{"compound": "a-SiO2 with an OH site density of 4.1 sites/nm²", "system": "reaction O-H* + HfCl4 → O-HfCl3* + HCl at a full inhibitor layer of 1,2,4-triazole (bound by triazole + OH* → C2H2N3* + H2O; 3.4 per nm²), 1.45 nm² cell", "method": "optB88-vdW//r²SCAN+rVV10", "remark": "not checked against measurements; one patch of a glass that a learned potential made; the slab has a lower form", "transition-state energy relative to the separated reactants [eV]": 0.84, "ETS − EIS, with the adsorbed state as initial state (IS) [eV]": 2.38, "inhibitor-induced shift in transition-state energy (inhibited minus uninhibited surface, each at its best site) [eV]": 1.53, "ΔE, separated reactants → adsorbed products [eV]": 0.39, "E(separated products) − E(separated reactants) [eV]": 0.36}